Simulation summary

r²SCAN+U predicts that Y2MgNiO6 (space group P2_1/m, #11) has an average volume per atom of 10.7 Å^3/atom. r2SCAN gives Zr2TiVN4 (space group R-3m, #166) an average volume per atom of 10.8 Å^3/atom. r²SCAN+rVV10 gives Ba3Pt2 (space group R-3, #148) an average volume per atom of 33.0 Å^3/atom. r2SCAN gives CsGaTiGeO6 (space group C2, #5) an average volume per atom of 22.2 Å^3/atom.